Calculated properties

- MnRbCl$_3$ (space group Pnma, No. 62): r2SCAN+U+rVV10 largest altermagnetic splitting 0.05 eV, mean altermagnetic splitting 0.004 eV, lead of the best altermagnetic order over the best other 5.5 meV per magnetic atom
- FeI$_2$ (space group Pnnm, No. 58): r2SCAN largest altermagnetic splitting 0.47 eV, mean altermagnetic splitting 0.058 eV, lead of the best altermagnetic order over the best other 22.1 meV per magnetic atom